Computed values

When Zn_Cu in cubic Tb-Cu-In compound TbCu4In (#216) (1 in 16) is calculated with GGA-PBEsol (remark: doubtful), the energy of substitution is 0.10 eV.
We ran r²SCAN on Si_Ge in cubic scandium iridium germanide (Sc4Ir7Ge6) (#229) (1 in 12) and found that its energy of substitution is -0.63 eV.
We ran HSE on Sn substituting for In in LiCd2InTe4 (I-42m) (1 in 4) (remark: doubtful: it includes the strain energy of another functional's geometry) and found that its energy of substitution is 1.33 eV.
We ran HSE on Sb_Pd in CdI2-type palladium ditelluride (1 in 9) (remark: doubtful: it includes the strain energy of another functional's geometry) and found that its energy of substitution is 1.48 eV.
When Nb_In in Ti2InN MAX phase (1 in 8) is calculated with r2SCAN+D3(BJ), the energy of substitution is 0.74 eV.
We ran r²SCAN on Sn_Sb in trigonal radium calcium antimonide (RaCa2Sb2) (#164) (1 in 12) and found that its energy of substitution is 2.16 eV.
When Mn_In (site 2 of 2) in triclinic diindium pentatelluride (#1) (1 in 8) is calculated with r2SCAN+D3(BJ), the energy of substitution is 0.32 eV.
When Ga_Al (8-fold site) in rhombohedral Hf-Ni-Al compound HfNi4Al3 (#166) (1 in 12) is calculated with r2SCAN+rVV10+SOC, the energy of substitution is 0.62 eV.
We ran r2SCAN+D3(BJ)+SOC on S_Te (next to 1 Hg and 3 Mg) in rhombohedral ordered Mg0.25Hg0.75Se0.25Te0.75 (#160) (1 in 12) and found that its energy of substitution is -0.86 eV.
We ran GGA-PBEsol on O substituting for N in Y2PtN2 (I4/mmm) (1 in 10) and found that its energy of substitution is -2.79 eV.
We ran HSE on Ge_Al in tau-manganese aluminum (#123) (1 in 16) (remark: doubtful) and found that its energy of substitution is 0.43 eV.
We ran PET-OMAD-S (machine-learned potential) on Te_As (next to 1 Al and 3 Ga) in tetragonal ordered Ga0.625Al0.375As (#115) (1 in 32) and found that its energy of substitution is 0.11 eV.
We ran HSE on Y_Hf in rhombohedral hafnium niobium oxide (HfNb3O6) (#148) (1 in 4) and found that its energy of substitution is 0.60 eV.
We ran LDA on Hg_Au (next to 7 Au and 3 In) in trigonal Au-In compound Au7In3 (#165) (1 in 42) (remark: doubtful: it includes the strain energy of another functional's geometry) and found that its energy of substitution is 0.39 eV.
We ran GGA-PBEsol on Fe_Bi in rhombohedral strontium bismuth oxide (Sr3BiO6) (#148) (1 in 4) and found that its energy of substitution is -0.88 eV.
We ran PBEsol+D3 on Hg_Al (site 1 of 2) in trigonal Ga3Al2BAs6 (#156) (1 in 6) (remark: doubtful: it includes the strain energy of another functional's geometry) and found that its energy of substitution is 1.58 eV.
When In_Pb in rhombohedral francium lead fluoride (FrPbF3) (#161) (1 in 6) is calculated with r²SCAN, the energy of substitution is 0.85 eV.
When Cd_Ga (4-fold site) in trigonal Sc-Ru-Co-Ga compound Sc3RuCoGa4 (#143) (1 in 12) is calculated with HSE, the energy of substitution is 1.34 eV.
We ran HSE on Sn substituting for Mg (4-fold site) in Mg9Si5 (P63/m) (1 in 18) and found that its energy of substitution is 1.46 eV.
When Hf substituting for Y in CaYIn6 (P4/mmm) (1 in 4) is calculated with PET-MAD-S 1.6 (machine-learned potential), the energy of substitution is 1.49 eV.
We ran r²SCAN on Sb_Si (site 5 of 5) in triclinic CaSi2O5 (1 in 8) and found that its energy of substitution is 7.26 eV.
We ran HSE on Nb_Ti (3-fold site) in hexagonal Ti3C2Si (#194) (1 in 24) (remark: doubtful: it includes the strain energy of another functional's geometry) and found that its energy of substitution is 0.40 eV.
We ran GGA-PBEsol on As substituting for O (5-fold site) in Ba3V2O8 (R-3m) (1 in 16) and found that its energy of substitution is 6.55 eV.
We ran r²SCAN on Bi_Mn in orthorhombic cadmium manganese mercury telluride (Cd2MnHgTe4) (#25) (1 in 4) and found that its energy of substitution is 2.27 eV.
We ran TM on Ge_Al in cubic aluminium trifluoride (#221) (1 in 16) (remark: doubtful: it includes the strain energy of another functional's geometry) and found that its energy of substitution is 7.37 eV.
We ran r2SCAN+D3(BJ) on C substituting for N (site 2 of 7) in YSc5AlN7 (Cm) (1 in 14) and found that its energy of substitution is 4.03 eV.
We ran HSE on Pd_Ag (next to 10 Ag and 2 Pt) in tetragonal Pt-Ag compound PtAg8 (#139) (1 in 24) and found that its energy of substitution is -0.28 eV.
We ran SOGGA11 on Sb_Sn in tetragonal Ti-Zn-Sn compound Ti2ZnSn (#123) (1 in 8) and found that its energy of substitution is -0.03 eV.
When Rb substituting for Cs in CsZn4As3 (P4/mmm) (1 in 4) is calculated with GGA-PBEsol, the energy of substitution is 0.15 eV.
When Au substituting for Cu in Nb4CuSi (P4/mcc) (1 in 4) is calculated with LDA (remark: doubtful: it includes the strain energy of another functional's geometry), the energy of substitution is 0.05 eV.
When Sn_As (site 1 of 3) in triclinic In6NP2As3 (#1) (1 in 12) is calculated with PET-OMAD-S (machine-learned potential), the energy of substitution is 1.58 eV.
We ran r²SCAN on Rh substituting for Sn in Au5Sn (R32) (1 in 4) (remark: doubtful) and found that its energy of substitution is 0.70 eV.